Q: What does harmonic transition-state theory on optB88-vdW//rev-vdW-DF2 give for the dissociation of adsorbed RhO(CH<sub>2</sub>CHCH<sub>2</sub>) into adsorbed Rh(CH<sub>2</sub>CHCH<sub>2</sub>) and O on Rh(100) (remark: the same calculation in rev-vdW-DF2 missed its lab check on barriers)?
A: The log10(k<sub>1</sub>/s⁻¹), forward step, T = 200 °C is 11.3, the log10(k<sub>1</sub>/s⁻¹), forward step, T = 300 °C is 11.7, the log10(k<sub>1</sub>/s⁻¹), forward step, T = 400 °C is 12.0 and the log10 of the site-normalized backward rate constant in s⁻¹ at unit coverages, 300 °C is 10.0.

Task: estimate the harmonic transition-state theory on optB88-vdW//rev-vdW-DF2 result for *MoO<sub>2</sub>I<sub>2</sub> → *MoO<sub>2</sub>I + *I on NH*-precovered Mo(110), 10.7 NH* nm⁻² (supercell area of 1.12 nm²) (remark: the same calculation in rev-vdW-DF2 missed its lab check on clean surfaces' barriers; the layer rearranges into a higher form than its reference, and a lower one may exist; may be too fast, as any rise to the separated fragments isn't counted).
Answer: log10(k<sub>1</sub>/s⁻¹), forward step, T = 200 °C 2.4, log10(k<sub>1</sub>/s⁻¹), forward step, T = 300 °C 4.2, log10(k<sub>1</sub>/s⁻¹), forward step, T = 400 °C 5.5 and log10 of the reactive sticking coefficient at 300 °C, neglecting site blocking by the layer 0.0

Task: estimate the harmonic transition-state theory on rev-vdW-DF2 result for the step SiH<sub>4</sub>* + Cl* → SiH<sub>3</sub>* + HCl* on Ir(111) with a preadsorbed Cl coverage of 7.8 nm⁻² (supercell area of 1.03 nm²) (remark: this method missed its lab check on clean surfaces' barriers; a pose with a barely broken bond is lower; an adsorbed state may be short-lived; only a state on top of the layer, and a chemisorbed one may have been missed; it may split as it lands; the search may have missed a lower arrangement of the layer; only an estimate, as no saddle converged).
Answer: log10 of the site-normalized forward rate constant in s⁻¹ at unit coverages, 200 °C 13.0, log10 of the site-normalized forward rate constant in s⁻¹ at unit coverages, 300 °C 13.1 and log10 of the site-normalized forward rate constant in s⁻¹ at unit coverages, 400 °C 13.1

Q: What does harmonic transition-state theory on RPBE//rev-vdW-DF2 give for the elementary step Ru(cyclo[CH<sub>2</sub>CHCHCHCHCH])(CO)<sub>3</sub>(ads) → Ru(CO)<sub>3</sub>(ads) + cyclo[CH<sub>2</sub>CHCHCHCHCH](ads) on the Ru(10-15) surface (remark: an adsorbate's ring lies on the surface, and has nearly left its metal)?
A: The log10(k<sub>1</sub>/s⁻¹), forward step, T = 200 °C is 10.8, the log10(k<sub>1</sub>/s⁻¹), forward step, T = 300 °C is 11.2 and the log10(k<sub>1</sub>/s⁻¹), forward step, T = 400 °C is 11.5.